- monazite-type CaSeO4 (P21/c): r2SCAN bulk modulus 70 GPa
- monoclinic Pd7In5 (C2/m): r2SCAN V/N 17.0 Å^3/atom
- orthorhombic Zr5Os2B8 (Immm): r2SCAN formation energy per atom -0.81 eV atom⁻¹
- orthorhombic WReFeB6 (Pnma): r2SCAN formation energy per atom -0.29 eV atom⁻¹
- cubic UOs3B (Pm-3m): PBEsol maximum local moment m_max 0.73 Bohr magnetons, magnetization 0.10 T, Fermi-level spin polarization magnitude 72 %, energy by which FM order is favored over the best competing order 9 meV per magnetic atom
- monoclinic Cs3KLiInSn3 (Cc): r2SCAN V/N 42.7 Å^3/atom
- rhombohedral Be3CO (R-3): r2SCAN calculated density 2.18 g/cm3, E_compound − E_competing phases 472 meV atom⁻¹, cohesive energy of the solid 5.26 eV atom⁻¹
- rhombohedral In3AsS6 (R-3): r²SCAN+rVV10 V/N 21.9 Å^3/atom
- (131)-oriented orthorhombic silica surface (Cmc21): r²SCAN+rVV10 (remark: may be polar) surface energy σ 1.74 J m⁻² [lab value: SiO2 (phase not stated): mean surface energy = 0.307 J/m² (silica)]
- AuGaAl (R-3m): r2SCAN formation energy per atom -0.34 eV atom⁻¹
- Mg6Ga2O9 (R-3m): r2SCAN theoretical energy gap 1.88 eV
- Rh2O3(II)-type ferric oxide: r²SCAN+U+rVV10 G 97 GPa, modulus of elasticity 255 GPa [lab value: Fe2O3 (R-3c): shear modulus = 91 GPa; Fe2O3 (hematite, R-3c): Young's modulus = 200 GPa (approximate)]
- monoclinic CeCuSe2 (P21/c): r2SCAN G 33.8 GPa, modulus of elasticity 86 GPa
- orthorhombic Zn3RuO5 (Pmm2): r2SCAN V/N 11.3 Å^3/atom
- monoclinic Ni3SiO5 (P21/m): r²SCAN+U maximum local moment m_max 1.72 Bohr magnetons, magnetization 0.00 T, energy by which FM order is favored over the best competing order -56 meV per magnetic atom
- triclinic Cu4Bi2O (P1): r²SCAN+rVV10 V/N 16.5 Å^3/atom
- monoclinic GeBO2 (C2): r2SCAN calculated density 3.26 g/cm3, E_compound − E_competing phases 120 meV atom⁻¹, cohesive energy of the solid 5.75 eV atom⁻¹
- hexagonal Mg3MoN4 (P-6m2): r2SCAN V/N 9.7 Å^3/atom
- AuAl (P213): r2SCAN magnetic moment 0.00 Bohr magnetons per atom
- tetragonal LaBeAs2 (P4/nmm): r2SCAN bulk modulus 77 GPa
- orthorhombic Rb2K2ZrPo4 (Pnma): r²SCAN+rVV10 magnetic moment 0.00 Bohr magnetons per atom
- (110)-oriented orthorhombic chlorine pentafluoride surface (Pnma): r2SCAN surface energy σ 0.03 J m⁻²
- Sr3Ni8B8 (C2/m): r2SCAN G 49 GPa, modulus of elasticity 129 GPa
- tetragonal Pb3S (P4/nmm): PET-MAD, harmonic, on a structure that the potential relaxed and DFT didn't MLIP-predicted lowest ω_opt(Γ) (< 0 if imaginary) -1 cm-1, maximum phonon frequency at Γ from a machine-learned interatomic potential (no NAC) 235 cm-1, lowest vibrational wavenumber among modes that double the unit cell (machine-learned force field, negative when imaginary) -23 cm-1, largest imaginary phonon frequency from a machine-learning potential (given as negative, 0 if none) -23 cm-1, phonon ω_max (MLIP) 236 cm-1